Task: estimate the BLYP result for hexagonal Al2BaP2 (P63/mmc) (remark: doubtful).
Answer: mean density of states in a window of roughly ±0.2 eV centred on E_F 0.026 states/eV per atom

Q: What does DFT (r2SCAN) give for a 2D sheet of trigonal Pt3Se4Te2 (P3m1) (thickness 1 layer)?
A: The mean density of states in a window of roughly ±0.2 eV centred on E_F is 0.229 states/eV per atom.

Task: estimate the DFT-PBE result for a (111) film of Ag (about 9 Å thick).
Answer: mean density of states in a window of roughly ±0.2 eV centred on E_F 0.301 states/eV per atom

Task: estimate the DFT-PBEsol result for orthorhombic CoFeB(010) surface (Ima2) (5.0 Å thick film).
Answer: mean density of states in a window of roughly ±0.2 eV centred on E_F 0.907 states/eV per atom, spin polarization around the Fermi energy -39.62 % and largest atomic spin magnetic moment 2.537 Bohr magnetons